Simulation summary

the first intermediate in the aqueous cleavage of the Si-O bond of SiF3-OSi(OH)3 (a cluster model of SiO2) by HF, 2 further explicit waters, etchant at 1 mol/L, associative path; at this point: adduct
functional: ωB97M-V/SMD//B3LYP-D4
Si(central)–O(leaving) Wiberg index: 0.67
intrinsic atomic orbital (IAO) charge on the Si center: 2.06 e
leaving O atom charge (IAO): -1.03 e

monoclinic ordered Ga₀.₁₂₅Al₀.₈₇₅N (Cm), Se_N, ordered alloy, Wyckoff 4b, NN: 3 Al + 1 Ga, d_avg = 1.90 Å
functional: HSE06
remark: a lower state may be missing; the host's gap may be too narrow; this method missed its lab check
(+/0) charge transition level above the VBM: 4.92 eV
(+/0) charge transition level below the CBM: 0.31 eV

the reaction MoHCp(CO)3* → MoHCp(CO)2* + CO* on Mo(110) precovered with 11.4 H per nm², 1.75 nm² cell
functional: r²SCAN+rVV10//rev-vdW-DF2
remark: the same calculation in rev-vdW-DF2 missed its lab check on clean surfaces' barriers; it may split as it lands; the saddle has no imaginary mode on a rigid slab; DFT didn't follow the whole path; the saddle is mainly another motion than the bond's breaking
reaction barrier measured from the adsorbed reactant: 0.05 eV

amorphous In2O3, O atom (bonded to 3 In; 3.02 Å from the defect) at interstitial H (charge -1; as a hydroxyl; nearest metals In at 2.3 Å, In at 2.7 Å, In at 2.7 Å, In at 2.8 Å and In at 3.1 Å)
functional: r²SCAN
remark: not checked against measurements; a learned potential made the glass; it may ionize in a larger cell; metals trap two of the electrons, and in HSE06 such forms are almost never as stable as charge +1; includes a lasting rearrangement of the glass; without the cell's charged background, about 0.2 eV higher per unit of positive charge; with the core hole its sign may differ
initial-state O 1s binding energy relative to the average for oxygen in the defect-free film: -0.18 eV
O 1s binding energy shift in the initial-state approximation, relative to the same atom without the defect: 0.04 eV